{"compound": "zinc blende GeSi", "system": "+2.4% (110) biaxial strain, out-of-plane dimension fixed", "method": "PBE+rVV10L", "energy relative to the unstrained cell [meV/atom]": 14.32, "mean in-plane stress, positive in tension [GPa]": 4.163}
{"compound": "AlGa3N4", "space_group": "P3m1, no. 156", "system": "ε_biax = +1% in the (10-10) plane", "method": "WC", "electron effective mass [m_e]": 0.20}
{"compound": "MgSe3Zn2", "space_group": "P3m1, no. 156", "method": "PBEsol", "remark": "doubtful: it includes the strain energy of another functional's geometry", "formation energy [eV/atom]": -0.8}
{"compound": "F7KVZn", "space_group": "Cmcm, no. 63", "method": "PBE+U", "volume [Å³/atom]": 13}
{"compound": "AlGa2InO6", "space_group": "P-3m1, no. 164", "system": "ε_biax = +1% in the (0001) plane", "method": "HSE06", "theoretical smallest direct gap [eV]": 3.852}
{"compound": "As3Ga3InP", "space_group": "Pm, no. 6", "system": "-2.25% [010] uniaxial strain, lateral dimensions fixed", "method": "LDA", "remark": "doubtful: the gap is so narrow that the bands may be crossed or inverted", "theoretical smallest direct gap [eV]": 0.055}
{"compound": "Zr3Si3N8", "space_group": "R3", "system": "-0.5% uniaxial strain along [0001]", "method": "PBE", "electron effective mass [m_e]": 0.96}
{"compound": "GeSn", "space_group": "Fm-3m, no. 225", "method": "CHGNet 0.3.0 (machine-learned potential)", "volume [Å³/atom]": 25}